First-principles data

GLLB-SC predicts that TiSiC2 (P3m1) has an average electron effective mass of 0.79 m0.
DFT-LDA gives CrB-type calcium monosilicide(001) surface (slab thickness = 5.8 Å) an average DOS within approximately ±0.2 eV of the Fermi level of 1.095 states/eV per atom.
HSEsol predicts that an atomically thin sheet of boron nitride (BN) has an E_vac − E_CBM of 0.92 eV.
PBE+D3(BJ) predicts that ZrHf2Se4Te2 (C2/m, #12) has an average DOS within approximately ±0.4 eV of the Fermi level of 0.214 states/eV per atom.